Simulation summary

* HfN (space group Fm-3m, #225), suspended (100)-oriented film, 0.9 nm in thickness,, 4 atomic layers, 300 K, current along [011]: PBEsol + non-self-consistent spin-orbit coupling on rescaled r²SCAN geometries (remark: not checked against measurements) ballistic conductance per unit width at E − EF = -0.2 eV 10.6 G₀/nm, ballistic conductance per unit width at E − EF = -0.1 eV 11.5 G₀/nm, ballistic conductance per unit width at E − EF = +0.1 eV 12.8 G₀/nm, ballistic conductance per unit width at E − EF = +0.2 eV 13.9 G₀/nm